Calculated properties

ωB97X-D3(BJ) gives the transition state for the gas-phase protolysis reaction GeCl₄ + CH₃CH₂OH → GeCl₃OCH₂CH₃ + HCl (singlet path) a Ge-Cl distance (breaking bond) of 2.74 Å, a Ge-Cl Mayer bond order (breaking bond) of 0.41, a H-O distance (breaking bond) of 1.14 Å, a H-O Mayer bond order (breaking bond) of 0.52, a Ge-O distance (forming bond) of 1.85 Å and a Ge-O Mayer bond order (forming bond) of 0.76.